Computed values

[DFT-PBE] LiYAlSi2(100) (Imm2, No. 44), 4.0 Å thick film: electron work function = 3.41 eV
[DFT-PBEsol] SnGeSSe(110) (Pmc21, No. 26), 5.8 Å thick film: specific surface energy = 0.22 J m-2